Relaxed structures from a DFT study of gaseous Hf(NiPr2)(OMe)3; name: (diisopropylamido)trimethoxohafnium

They can include metastable forms and fragments. An ion may have rearranged or come apart. Learned potentials proposed many of the starting structures.

The neutral form of Hf(NiPr2)(OMe)3 (9 C, 23 H, 1 Hf, 1 N and 3 O atoms, singlet), relaxed in ωB97X-D3(BJ):
37
pbc="F F F"
Hf 1.08 -0.26 -0.297
C -1.173 -2.258 0.341
C -1.802 -0.877 0.537
C -2.157 -0.654 2.012
N -0.911 0.16 0.018
C -1.55 1.468 -0.18
C -1.423 1.92 -1.638
C -1.003 2.53 0.78
H -0.229 -2.353 0.909
H -0.966 -2.453 -0.722
H -1.839 -3.051 0.71
H -2.744 -0.861 -0.049
H -2.857 -1.424 2.377
H -2.629 0.329 2.164
H -1.242 -0.689 2.627
H -2.629 1.35 0.033
H -1.942 2.878 -1.81
H -1.85 1.164 -2.314
H -0.362 2.059 -1.905
H -1.112 2.204 1.826
H 0.069 2.7 0.588
H -1.529 3.491 0.658
C 2.667 2.537 -1.091
O 1.905 1.427 -0.732
H 2.03 3.438 -1.154
H 3.146 2.387 -2.074
H 3.46 2.729 -0.346
C 2.244 -1.566 2.529
O 1.858 -0.987 1.324
H 3.098 -2.252 2.383
H 1.414 -2.146 2.974
H 2.547 -0.794 3.258
C 1.285 -2.457 -2.776
O 1.329 -1.498 -1.77
H 0.349 -3.045 -2.727
H 1.335 -1.986 -3.774
H 2.132 -3.161 -2.689

The cation of Hf(NiPr2)(OMe)3 (9 C, 23 H, 1 Hf, 1 N and 3 O atoms, charge +1, doublet), relaxed in ωB97X-D3(BJ):
37
pbc="F F F"
Hf 1.148 -0.239 -0.109
C -2.738 -1.155 -0.716
C -1.951 -0.864 0.577
C -1.209 -2.096 1.089
N -1.024 0.22 0.301
C -1.562 1.573 0.289
C -1.366 2.193 -1.1
C -0.843 2.371 1.387
H -2.055 -1.466 -1.521
H -3.312 -0.279 -1.051
H -3.445 -1.974 -0.522
H -2.661 -0.504 1.343
H -1.929 -2.892 1.327
H -0.637 -1.873 2.001
H -0.527 -2.502 0.321
H -2.638 1.524 0.521
H -1.797 3.205 -1.104
H -1.87 1.602 -1.878
H -0.298 2.276 -1.35
H -0.977 1.906 2.375
H 0.235 2.455 1.172
H -1.259 3.388 1.426
C 2.749 2.486 -1.056
O 1.952 1.394 -0.654
H 3.217 2.277 -2.031
H 3.537 2.676 -0.311
H 2.123 3.388 -1.15
C 2.586 -1.403 2.625
O 1.879 -0.873 1.526
H 3.362 -2.102 2.275
H 1.893 -1.947 3.287
H 3.063 -0.592 3.195
C 1.281 -2.471 -2.538
O 1.09 -1.527 -1.507
H 0.36 -3.06 -2.678
H 1.524 -1.959 -3.482
H 2.102 -3.156 -2.278

The anion of Hf(NiPr2)(OMe)3 (9 C, 23 H, 1 Hf, 1 N and 3 O atoms, charge -1, doublet), relaxed in ωB97X-D3(BJ):
37
pbc="F F F"
Hf 1.239 -0.15 -0.211
C -1.519 -1.932 -0.398
C -1.833 -0.603 0.296
C -2.114 -0.831 1.79
N -0.781 0.389 0.097
C -1.306 1.754 0.093
C -1.532 2.265 -1.338
C -0.429 2.721 0.896
H -0.633 -2.408 0.05
H -1.319 -1.771 -1.469
H -2.366 -2.632 -0.297
H -2.768 -0.222 -0.168
H -2.958 -1.528 1.952
H -2.354 0.122 2.29
H -1.211 -1.246 2.266
H -2.295 1.744 0.597
H -1.988 3.273 -1.35
H -2.198 1.578 -1.886
H -0.568 2.301 -1.868
H -0.325 2.369 1.934
H 0.58 2.788 0.462
H -0.865 3.736 0.908
C 2.494 2.558 -1.618
O 1.733 1.468 -1.25
H 1.871 3.474 -1.709
H 2.984 2.397 -2.601
H 3.292 2.77 -0.877
C 1.778 -2.055 2.422
O 1.331 -1.544 1.219
H 2.592 -1.438 2.853
H 2.168 -3.088 2.306
H 0.961 -2.098 3.175
C 1.669 -2.866 -1.71
O 1.603 -1.479 -1.661
H 0.763 -3.298 -2.185
H 2.542 -3.201 -2.308
H 1.76 -3.315 -0.701

The neutral form of Hf(NiPr2)(OMe)2 (8 C, 20 H, 1 Hf, 1 N and 2 O atoms, doublet), relaxed in ωB97X-D3(BJ):
32
pbc="F F F"
Hf -0.203 1.187 -0.54
C 1.687 -1.282 -1.509
C 0.755 -1.797 -0.413
C -0.231 -2.82 -0.99
N 0.058 -0.695 0.258
C -0.375 -1.053 1.616
C -1.672 -0.338 2
C 0.73 -0.771 2.641
H 2.248 -2.111 -1.967
H 1.119 -0.787 -2.315
H 2.412 -0.558 -1.104
H 1.388 -2.314 0.334
H -0.827 -2.354 -1.792
H -0.929 -3.183 -0.22
H 0.295 -3.694 -1.409
H -0.589 -2.137 1.638
H -2.002 -0.642 3.006
H -2.474 -0.573 1.284
H -1.535 0.756 2.019
H 0.454 -1.133 3.645
H 1.672 -1.26 2.348
H 0.918 0.314 2.703
C -1.115 3.683 1.457
O -0.713 2.618 0.652
H -1.758 4.383 0.896
H -1.685 3.318 2.332
H -0.239 4.243 1.83
C 0.533 1.809 -3.721
O 0.18 1.528 -2.403
H -0.362 1.853 -4.365
H 1.207 1.029 -4.122
H 1.055 2.78 -3.792

The cation of Hf(NiPr2)(OMe)2 (8 C, 20 H, 1 Hf, 1 N and 2 O atoms, charge +1, singlet), relaxed in ωB97X-D3(BJ):
32
pbc="F F F"
Hf -0.805 1.056 -0.491
C 2.038 -0.675 -0.976
C 1.162 -1.425 0.024
C 0.901 -2.864 -0.42
N -0.073 -0.658 0.178
C -1.097 -1.113 1.133
C -2.38 -0.255 0.954
C -0.638 -1.083 2.589
H 3.024 -1.151 -1.08
H 1.563 -0.661 -1.971
H 2.212 0.365 -0.647
H 1.689 -1.445 0.996
H 0.343 -2.879 -1.371
H 0.328 -3.432 0.329
H 1.853 -3.394 -0.57
H -1.401 -2.138 0.86
H -3.215 -0.666 1.536
H -2.775 -0.271 -0.094
H -2.293 0.786 1.349
H -1.432 -1.435 3.265
H 0.234 -1.736 2.732
H -0.349 -0.061 2.884
C 0.383 3.471 1.397
O -0.279 2.529 0.574
H 1.023 2.951 2.127
H 1.002 4.137 0.778
H -0.364 4.075 1.935
C -0.113 1.609 -3.66
O -0.53 1.315 -2.34
H -0.923 1.367 -4.364
H 0.773 1.006 -3.911
H 0.136 2.677 -3.747

The anion of Hf(NiPr2)(OMe)2 (8 C, 20 H, 1 Hf, 1 N and 2 O atoms, charge -1, singlet), relaxed in ωB97X-D3(BJ):
32
pbc="F F F"
Hf -0.329 -0.979 1.291
C 1.058 2.638 -0.043
C -0.212 1.774 0.012
C -1.326 2.36 -0.87
N 0.046 0.36 -0.255
C 0.54 0.049 -1.595
C -0.441 -0.847 -2.365
C 1.933 -0.594 -1.548
H 1.81 2.235 0.653
H 1.498 2.648 -1.055
H 0.841 3.684 0.236
H -0.579 1.825 1.053
H -1.045 2.354 -1.937
H -1.547 3.406 -0.59
H -2.243 1.763 -0.754
H 0.639 0.988 -2.173
H -1.429 -0.366 -2.433
H -0.573 -1.803 -1.833
H -0.076 -1.06 -3.387
H 2.314 -0.805 -2.564
H 2.645 0.069 -1.031
H 1.892 -1.539 -0.984
C -1.417 0.443 4.085
O -0.96 0.03 2.85
H -2.395 -0.017 4.333
H -0.707 0.176 4.893
H -1.553 1.545 4.116
C 0.328 -4.1 0.375
O 0.106 -2.753 0.578
H 0.732 -4.29 -0.641
H 1.059 -4.507 1.103
H -0.607 -4.687 0.475
